Within HSE06-D3(BJ)//r2SCAN+rVV10, a neutral Y atom on Al's site in H-covered AlN(0001)-2×2 with N adatoms (1.00 nm² cell) (remark: r2SCAN+rVV10 missed its lab check) is found to have a segregation energy from the fifth atomic layer to the top atomic layer (a covered site) (negative if favourable) of 0.00 eV, a segregation energy from the fifth atomic layer to the top atomic layer (a site that bears an adatom) (negative if favourable) of -2.20 eV and a segregation energy from the fifth atomic layer to the third atomic layer (negative if favourable) of -1.72 eV.
Within RPBE//r2SCAN+rVV10, a neutral B atom on Ga's site in H-covered GaN(0001)-2×2 with N adatoms (1.05 nm² cell) (remark: r2SCAN+rVV10 missed its lab check) is found to have a segregation energy from the fifth atomic layer to the top atomic layer (a covered site) (negative if favourable) of -0.64 eV and a segregation energy from the fifth to the third atomic layer (negative if favorable) of -0.24 eV.
Within rev-vdW-DF2//r2SCAN+rVV10, a neutral Ca atom on Ga's site in GaN (0001) growth surface, 2×2, with N adatoms and H surface coverage (1.05 nm² cell) (remark: r2SCAN+rVV10 missed its lab check; includes a rearrangement of the surface; other bonds change too; the polar slab has an unscreened field) is found to have a segregation energy from the fifth atomic layer to the top atomic layer (a covered site) (negative if favourable) of -1.00 eV.
Within rev-vdW-DF2//r2SCAN+rVV10, a neutral Ge atom on Ga's site in GaN (0001) growth surface, 2×2, with N adatoms and H surface coverage (1.05 nm² cell) (remark: r2SCAN+rVV10 missed its lab check; the polar slab has an unscreened field) is found to have a segregation energy from the fifth atomic layer to the top atomic layer (a covered site) (negative if favourable) of -0.48 eV, a segregation energy from the fifth atomic layer to the top atomic layer (a site that bears an adatom) (negative if favourable) of -0.27 eV and a segregation energy from the fifth to the third atomic layer (negative if favorable) of -0.23 eV.
Within HSE06-D3(BJ)//r2SCAN+rVV10, a neutral Si atom on Ga's site in H-covered (0001) surface of GaN (H on three top atoms in four, 1.05 nm² cell) (remark: r2SCAN+rVV10 missed its lab check; the polar slab has an unscreened field; the reference has a trapped carrier, so it depends on that one's depth) is found to have a segregation energy from the fifth atomic layer to the top atomic layer (a covered site) (negative if favourable) of -0.62 eV, a segregation energy from the fifth atomic layer to the top atomic layer (a threefold site) (negative if favourable) of -0.22 eV and a segregation energy from the fifth to the third atomic layer (negative if favorable) of -0.56 eV.
Within r2SCAN+rVV10, a neutral Sc atom on Ga's site in H-covered (0001) surface of GaN (H on three top atoms in four, 1.05 nm² cell) (remark: this method missed its lab check) is found to have a segregation energy from the fifth atomic layer to the top atomic layer (a covered site) (negative if favourable) of 0.82 eV, a segregation energy from the fifth atomic layer to the top atomic layer (a threefold site) (negative if favourable) of -0.37 eV and a segregation energy from the fifth to the third atomic layer (negative if favorable) of 0.04 eV.
A neutral Ga atom on Al's site in H-covered AlN(0001) (H on three top atoms in four, 1.00 nm² cell) was studied in HSE06-D3(BJ)//r2SCAN+rVV10 (remark: r2SCAN+rVV10 missed its lab check), where its segregation energy from the fifth atomic layer to the top atomic layer (a covered site) (negative if favourable) equals -0.65 eV, its segregation energy from the fifth atomic layer to the top atomic layer (a threefold site) (negative if favourable) equals -0.3 eV and its segregation energy from the fifth atomic layer to the third atomic layer (negative if favourable) equals 0.01 eV.
Within r2SCAN+rVV10, a neutral Zn atom on Ga's site in H-covered GaN(0001) (H on three top atoms in four, 1.05 nm² cell) (remark: this method missed its lab check; the polar slab has an unscreened field) is found to have a segregation energy from the fifth atomic layer to the top atomic layer (a covered site) (negative if favourable) of 0.01 eV, a segregation energy from the fifth atomic layer to the top atomic layer (a threefold site) (negative if favourable) of -0.52 eV and a segregation energy from the fifth to the third atomic layer (negative if favorable) of 0.01 eV.